First-principles data

At the TASK level, interstitial H near the interface of pseudomorphic Al0.25Ga0.75N on GaN(0001) (5.0 Å into the Al0.25Ga0.75N from interface 1, the Ga face, (0001), of GaN against Al0.25Ga0.75N, bonded to 1 N at charge +1, bonded to 1 Al + 2 Ga at charge -1) (remark: one site in one model; the same calculation in HSE06 missed its lab check) shows an effective correlation energy U (charge 0) of -1.85 eV.

According to LC-ωPBE-D3(BJ)/SMD//B3LYP-D4, CH3C(O)OOH + SiHF(GeH3)2 → CH3COOH + SiF(OH)(GeH3)2 (in water) (in pure water, 1 M undissociated molecules, continuum solvation only) (remark: checked against only a few measurements) has a Gibbs energy of reaction at 25 °C of -439.1 kJ/mol.

According to a collision-limit estimate on r2SCAN-D4//PBE0-D3(BJ), the gas-phase reaction TaCl5(NH2Me) → TaCl5 + MeNH2 (remark: not checked against measurements) has a log10 of an upper bound on the high-pressure rate constant in s⁻¹ (200 °C) of 4.5, a log10 of an upper bound on the high-pressure rate constant in s⁻¹ (300 °C) of 6.9 and a log10 of an upper bound on the high-pressure rate constant in s⁻¹ (400 °C) of 8.5.

According to transition-state theory on rev-vdW-DF2//r2SCAN+rVV10, the reaction O-H* + Ru(EtCp)2 → O-Ru(EtCp)* + EtCpH (Ru(EtCp)2 = bis(ethylcyclopentadienyl)ruthenium) at a full inhibitor layer of benzotriazole (bound by benzotriazole + OH* → C6H4N3* + H2O; 2.1 per nm²) on a-SiO2 (4.1 OH/nm²) (1.45 nm² periodic slab, gas held at 10 Pa) (remark: not checked against measurements; one patch of a glass that a learned potential made; the separated products may be too high; the slab has a lower form; with estimated vibrations) has a Arrhenius activation energy of desorption of the gaseous product (250 °C) of 0.98 eV and a log10 of the rate constant of desorption of the gaseous product in s⁻¹ (250 °C) of 8.3.